{"compound": "surface reaction CH3CH2CH2CH2_ads → CH3CH2CH2CH_ads + H_ads on single-crystal W(110)", "method": "optB88-vdW//rev-vdW-DF2", "remark": "the same calculation in rev-vdW-DF2 missed its lab check", "transition-state energy relative to the adsorbed reactant [eV]": 0.48}
{"compound": "CH2CO adsorbed on Ir(111)", "method": "rev-vdW-DF2", "closest C(ads)–Ir(surf) contact [Å]": 2.06, "closest O(ads)–Ir(surf) contact [Å]": 2.09, "maximum C-H bond length within the adsorbate [Å]": 1.10, "d(C–C) in the adsorbate [Å]": 1.45, "carbon–oxygen bond length in the adsorbate [Å]": 1.30}
{"compound": "SnNi2Hf2", "space_group": "#127", "system": "r2SCAN-relaxed structure", "method": "HSE06", "ballistic conductance per unit area across the (001) plane [×10¹⁵ S/m²]": 0.687, "ballistic conductance per unit area across the (100) plane [×10¹⁵ S/m²]": 0.219, "ballistic conductance per unit area across the (110) plane [×10¹⁵ S/m²]": 0.213, "ballistic conductance per unit area across the (101) plane [×10¹⁵ S/m²]": 0.633, "ballistic conductance per unit area across the (111) plane [×10¹⁵ S/m²]": 0.592}
{"compound": "amorphous multicomponent oxide with In, Ga and Zn cations in a mole ratio of 1:2:1", "system": "O atom (bonded to 2 In and 1 Ga; 3.21 Å from the defect) at interstitial H (charge -1; as a hydroxyl; nearest metals In at 2.6 Å, Ga at 2.6 Å, In at 2.6 Å, Ga at 2.9 Å and Ga at 3.3 Å)", "method": "LAK on r2SCAN geometries", "remark": "such values missed their lab check; a learned potential made the glass; metals trap two of the electrons, and in HSE06 such forms are almost never as stable as charge +1; includes a lasting rearrangement of the glass", "¹⁷O quadrupolar coupling constant C_Q [MHz]": 4.59}
{"compound": "the gas-phase reaction GaH2(NCO) → GaH + HNCO", "method": "ωB97M(2)//PBE0-D3(BJ)", "remark": "not checked against measurements", "reaction enthalpy at 298 K [kJ/mol]": 152.1}
{"compound": "non-crystalline Al2O3 with 7.2 F atoms per square nanometre", "system": "reaction Al(C2H5)2* + F* + C2H6(g) → Al(C2H5)3* + HF(g) at a top Al atom (originally bonded to 2 O and 2 F), 1.11 nm² supercell", "method": "HSE06-D3(BJ)//r2SCAN+rVV10", "remark": "not checked against measurements; a state may be metastable; one patch of a glass that a learned potential made; the surface is metastable, as it has a lower form", "ΔE_rxn for the ligand-uptake step [eV]": 3.39}
{"compound": "the C49 ZrSi2(001) / 7.3 F atoms per nm² / C49 ZrSi2(001) junction", "system": "listed from the bottom up, close-packed rows parallel", "method": "LAK + Landauer transport", "remark": "the same calculation in r2SCAN missed its lab check on sharp joins of pure metals; an idealized interface; may not be converged; a lower structure may exist", "specific resistance [fΩ m²]": 11.0, "average reflection probability R [%]": 80.4, "Landauer–Büttiker conductance per unit area [×10¹⁵ S/m²]": 0.07301}
{"compound": "α-cristobalite SiO2(101) with 4.9 single silanols per nm²", "system": "etch step (*O)3SnF + HF(g) → (*O)2SnF2···*OH (HF adding across the Sn-O back bond; Sn in place of the reacting Si atom), 1.63 nm² cell", "method": "r2SCAN+rVV10", "remark": "charges from the smooth valence density", "Bader charge on the reacting Sn in the TS [e]": 2.62, "Bader charge on the reacting O in the TS [e]": -1.44, "Bader charge on the reacting F in the TS [e]": -0.73, "Bader charge on the reacting H in the TS [e]": 0.70}
{"compound": "clean Si(001)-2×1 with rebonded SB steps", "system": "reaction SiH4(g) → SiH3* + H* (dissociative adsorption) at the two atoms of the upper terrace's last dimer (bare Si and bare Si), 4.73 nm² cell", "method": "transition-state theory on r2SCAN+rVV10", "remark": "this method missed its lab check on barriers; the steps were kept buckled, though a level form with spins is lower in some methods", "log10 k_ads→TS (k in s⁻¹) at 800 °C": 9.8, "log10 k_ads→TS (k in s⁻¹) at 1000 °C": 10.1}
{"compound": "Ru(0001), with a quarter layer of O in hcp hollows (2×2)", "system": "I atom (bonded to Ti, and to Ru of the surface) of intact adsorbed TiI4, coverage 0.99 per nm²", "method": "PBEsol ΔSCF on r2SCAN+rVV10 geometries", "remark": "its lab check passed, but had no case like this; partly dissociated, with a bond stretched by over 18%; at best metastable, as a reacted form is lower; a bond of the surface opens", "I 3d5/2 core-level binding energy relative to EF (calibrated against one experimental peak) [eV]": 619.42}
{"compound": "YRu3B2", "space_group": "P6/mmm", "system": "r2SCAN structure", "method": "LAK + Boltzmann transport with a constant mean free path", "remark": "the same calculation in r2SCAN missed its lab check", "1/(e·abs(mean RH)) at 295 K [×10²² cm⁻³]": 24.7, "μH/λ at 295 K (mean free path λ in nm) [cm²/Vs]": 0.227}
{"compound": "aluminum nitride", "space_group": "#186", "system": "ordered alloy formed by replacing 1 out of every 8 N atoms with P, wurtzite phase, neutral Al8N7P cell with P3m1 symmetry, sheared on the (10-10) plane in the [-12-10] direction, all other stresses relaxed to zero", "method": "RPBE", "true shear stress at a shear strain of 21% [GPa]": 12.1}